Simulation summary

CaSnO2S in P4mm | SevenNet-l3i5 (machine-learned potential) | Voigt–Reuss–Hill shear modulus: 33.55 GPa | E_Hill: 87.91 GPa | elastic stiffness coefficient c11: 148.6 GPa | elastic stiffness coefficient c12: 77.39 GPa | elastic stiffness coefficient c13: 41.05 GPa | elastic stiffness coefficient c33: 103.5 GPa
orthorhombic AlAg2Ba2 in Immm | hybrid DFT (HSE06) | mean density of states in a window of roughly ±0.2 eV centred on EF: 0.615 states/eV per atom | Voigt–Reuss–Hill shear modulus: 12.37 GPa | E_Hill: 31.90 GPa | ν_VRH: 0.290 | longitudinal wave speed cL in a polycrystal: 2.759 km/s | vt (polycrystal): 1.501 km/s
monoclinic WNb3B4 in Cm | DFT (PBEsol) | lowest zone-center optical phonon frequency (negative if imaginary): 181.0 cm-1
monoclinic InYGe2O7 in C2, +2% biaxial strain in the (001) plane | DFT (PBEsol) | lowest zone-center optical phonon frequency (negative if imaginary): 91.33 cm-1 | orientationally averaged electronic relative permittivity εr,∞: 3.797 | long-wavelength index of refraction (isotropic average): 1.949
La2LuAlO6 in P21/c, on the lattice of La2LuScO6 | hybrid DFT (HSE06) | calculated lowest direct bandgap: 6.133 eV
trigonal AlGaNP in P3m1, -0.75% uniaxial strain along [11-20] | SevenNet-l3i5 (machine-learned potential) (remark: without LO-TO splitting) | highest optical phonon frequency at Γ: 659 cm-1
Cs2KMoBrF5 in I4mm, +3% biaxial strain in the (001) plane, other dimensions held | hybrid DFT (HSE06) | mean distance to the closest neighbouring atom: 2.384 Å | shortest Cs–neighbor distance in the first coordination shell: 3.039 Å | longest Cs–neighbour distance in the first coordination sphere: 3.039 Å
rhombohedral Mg2RbBO3Br2 in R32 | SevenNet-l3i5 (machine-learned potential) | elastic stiffness coefficient c44: 4.98 GPa | ν_VRH: 0.286 | longitudinal wave speed cL in a polycrystal: 3.659 km/s | vt (polycrystal): 2.003 km/s | Debye temperature (elastic): 226.6 K
rhombohedral Sr2KO6I in R-3, +1.5% biaxial strain in the (11-20) plane, other dimensions held | DFT (r2SCAN) | lowest zone-center optical phonon frequency (negative if imaginary): 95.81 cm-1 | orientationally averaged electronic relative permittivity εr,∞: 3.043 | long-wavelength index of refraction (isotropic average): 1.744
CoPd2Ni in P4/mmm | DFT (r2SCAN) (remark: doubtful: it relaxed to a cell whose proportions differ from the given one's by over 8%) | cell volume per atom: 13 Å³ per atom
Cu2Ga2Se3Te in C2 | r²SCAN+D3(BJ) (remark: doubtful: it includes the strain energy of another functional's geometry) | formation enthalpy: -0.5 eV/atom
tetragonal Ga4PtZn3 in P4/mmm | DFT (PBEsol) | cell volume per atom: 16 Å³ per atom
tetragonal AuAgBeSiS4 in I-4 | DFT (PBEsol) (remark: doubtful: the cell is unstable against strain in DFT) | elastic stiffness coefficient c11: 111.0 GPa | elastic stiffness coefficient c12: 80.55 GPa | elastic stiffness coefficient c13: 70.28 GPa | elastic stiffness coefficient c33: 103.1 GPa | elastic stiffness coefficient c44: -63.51 GPa
monoclinic Sc4GeSe2O in P2/m | MACE-MPA-0 (machine-learned potential) (remark: without LO-TO splitting) | highest optical phonon frequency at Γ: 276 cm-1
monoclinic Ge5C3 in Cm, -1% biaxial strain in the (001) plane | optB88-vdW | mean density of states in a window of roughly ±0.2 eV centred on EF: 0.119 states/eV per atom
HgCu4 in I4/m | HISS | cell volume per atom: 14 Å³ per atom